Calculated properties

Q: What does r²SCAN molecular dynamics give for the recoil ejection of ZnF from the surface of F-modified a-InGaZnO4 (O → 2 F, 7.7 per nm²), initially bare (kick along the outward normal to the group ZnF as a whole with ligands that it shared with its neighbours, which has 1 Zn-O, 3 Zn-F and 1 F-Ga bonds to the surface and whose Zn lies 1.01 Å below the highest atom, 1.16 nm² cell at 0 K) (remark: not checked against measurements; a learned potential made the glass)?
A: The estimated outward translational kinetic energy of emitted ZnF2 far from the surface, given a recoil of 7.729 eV is 0.78 eV and the estimated outward translational kinetic energy of emitted ZnF2 far from the surface, given a recoil of 12.72 eV is 5.22 eV.